Calculated properties

monoclinic MgSbS2Cl (space group C2/m, no. 12); r2SCAN+rVV10; electron mass within layers 0.33 m_e; electron density of states mass 0.90 m_e; effective density of conduction states at 300 K 2.2e+19 per cm³; distance to the next conduction band 0.46 eV; hole mass 2.0 m_e; hole mass within layers 1.6 m_e
triclinic C16H16HgN2O8S2 (space group P-1, no. 2); r2SCAN with spin–orbit coupling; valence spin splitting 0.00 meV; valence spin splitting coefficient α 0.00 eV Å; conduction spin splitting 0.00 meV; conduction spin splitting coefficient α 0.00 eV Å
tetragonal Si2H2S3 (space group P-42_1c, no. 114); HSE06 hybrid DFT; calculated band gap 4.24 eV
FeGaCl6 (space group Cm); r2SCAN+U+rVV10; volume 28.5 Å³/atom